{"formula": "PrCu2Ge2 (praseodymium copper germanide)", "sg": "I4/mmm", "case": "(1 0 0) surface, 4.1 Å thick film", "xc": "PBEsol+U", "γ_surf [J/m2]": 1.4}
{"formula": "Pt-Ag-Cu compound PtAgCu2", "sg": "I4/mmm", "case": "(1 0 0) surface, 8.0 Å thick film", "xc": "r2SCAN+SOC", "remark": "doubtful: it includes the strain energy of another functional's geometry", "γ_surf [J/m2]": 1.5}
{"formula": "In-Ga-Sn compound In6GaSn2", "sg": "C2/m", "case": "(1 0 0) surface, 12.4 Å thick film", "xc": "DFT-PBEsol", "γ_surf [J/m2]": 0.5}
{"formula": "Rb2KAs (rubidium potassium arsenide)", "sg": "P6_3/mmc", "case": "(11-20) surface, 14.6 Å thick film", "xc": "DFT-r2SCAN", "γ_surf [J/m2]": 0.3}
{"formula": "Pt2GaSi (platinum gallium silicide)", "sg": "P2_1/m", "case": "(0 0 1) surface, 18.7 Å thick film", "xc": "DFT-r2SCAN", "γ_surf [J/m2]": 1.4}
{"formula": "RbCrVCl6", "sg": "P312", "case": "(11-20) surface, 12.4 Å film", "xc": "DFT (LDA)", "remark": "doubtful: it includes the strain energy of another functional's geometry", "γ_surf [J/m2]": 0.4}
{"formula": "RbMgAgTe2 (rubidium magnesium silver telluride)", "sg": "I-4m2", "case": "(1 0 0) surface, 13.4 Å thick film", "xc": "SOGGA", "remark": "doubtful: the cells may differ in a second way, such as a distortion that only some of them made, so their differences needn't come from the stated change", "γ_surf [J/m2]": 0.4}
{"formula": "Ta5WC6", "sg": "C2/m", "case": "(110) surface, 8.9 Å film", "xc": "r2SCAN+SOC", "remark": "doubtful: it includes the strain energy of another functional's geometry", "γ_surf [J/m2]": 2.4}
{"formula": "LaNiSi2 (lanthanum nickel silicide)", "sg": "R-3m", "case": "(11-20) surface, 7.8 Å thick film", "xc": "DFT-PBEsol", "γ_surf [J/m2]": 1.4}
{"formula": "CoPd3Ni4", "sg": "I4/mmm", "case": "(100) surface, 5.5 Å film", "xc": "DFT-HSE06", "remark": "doubtful: it includes the strain energy of another functional's geometry", "γ_surf [J/m2]": 1.3}
{"formula": "Os-Ga compound OsGa2", "sg": "Fddd", "case": "(0 0 1) surface, 8.7 Å thick film", "xc": "DFT-HSE06", "remark": "doubtful: it includes the strain energy of another functional's geometry", "γ_surf [J/m2]": 2.1}
{"formula": "YWN3 (yttrium tungsten nitride)", "sg": "C2/m", "case": "(0 1 0) surface, 3.6 Å thick film", "xc": "SevenNet-0 (machine-learned potential)", "γ_surf [J/m2]": 0.9}
{"formula": "Y-Hf-Rh compound YHf2Rh3", "sg": "P4/mmm", "case": "(1 1 0) surface, 9.1 Å thick film", "xc": "DFT-HSE06", "remark": "doubtful: it includes the strain energy of another functional's geometry", "γ_surf [J/m2]": 1.5}
{"formula": "RhAg2F8 (rhodium silver fluoride)", "sg": "C2/m", "case": "(1 0 0) surface, 4.8 Å thick film", "xc": "DFT-HSE06", "remark": "doubtful: it includes the strain energy of another functional's geometry", "γ_surf [J/m2]": 0.2}
{"formula": "Co-Cu-In-Bi compound CoCuInBi", "sg": "Pmc2_1", "case": "(1 1 0) surface, 6.4 Å thick film", "xc": "BEEF-vdW", "remark": "doubtful: it includes the strain energy of another functional's geometry", "γ_surf [J/m2]": 0.4}
{"formula": "La-Au-Ag-Al compound LaAu2AgAl2", "sg": "P-3m1", "case": "(11-20) surface, 11.0 Å thick film", "xc": "rev-vdW-DF2", "remark": "doubtful: it includes the strain energy of another functional's geometry", "γ_surf [J/m2]": 1.2}